{"formula": "K2MnH6", "sg": "Fm-3m", "xc": "r²SCAN+rVV10", "formation energy [eV per atom]": -0.2}
{"formula": "InGa3Al4As8", "sg": "Pm", "case": "neutral arsenic-site vacancy (site 6 of 8), 64-atom supercell", "xc": "r²SCAN+D4", "net spin moment of the cell [μB]": 0.999, "largest spin moment on one atom [μB]": 0.121}
{"formula": "GaAlSTe2", "sg": "Cc", "xc": "MS2", "remark": "doubtful: it includes the strain energy of another functional's geometry", "formation energy [eV per atom]": -0.6}
{"formula": "WCo8", "sg": "I4/mmm", "xc": "PBEsol+DMFT", "largest lasting moment of a d shell in the paramagnet [μB]": 0.552, "largest instantaneous moment of a d shell [μB]": 1.563}